1. F5 Li9 O4 Pd2 [Immm]: r2SCAN+rVV10 mass density 3.98 g/cm3, energy relative to the most stable decomposition products 18 meV atom⁻¹, energy of cohesion 4.30 eV/atom
2. Hf3 O11 Ta2 [P2$_1$/c]: HSE theoretical direct band gap 5.09 eV, mass density 9.49 g/cm3, energy relative to the most stable decomposition products 29 meV atom⁻¹
3. SrSi2 [P-3m1], no spin: r²SCAN elastic shear modulus 40 GPa, E-modulus 98 GPa
4. LiYTe2 [R-3m]: HSE theoretical direct band gap 2.92 eV
5. As2 Ge1 O8 Sr1 [C2/m]: HSE cell volume per atom 13.3 Å³ per atom
6. As2 S1 [P2$_1$/m]: r2SCAN+rVV10 mass density 4.18 g/cm3, energy relative to the most stable decomposition products 63 meV atom⁻¹, energy of cohesion 3.11 eV/atom
7. RuP4 [C2221]: r²SCAN magnetic moment per atom 0.00 μB per atom
8. Al1 Co2 V1 [Fm$\bar{3}$m]: GGA-PBE cell volume per atom 11.9 Å³ per atom
9. TlLuSe2 [R-3m]: vdW-DF-cx cell volume per atom 27.1 Å³ per atom
10. Li4 O5 S1 [C2]: r2SCANh formation energy per atom -1.95 eV/atom
11. Au2 Cu5 O8 [Immm]: r²SCAN cell volume per atom 13.3 Å³ per atom
12. dilead silicate [Cc]: GGA-PBE magnetic moment per atom 0.00 μB per atom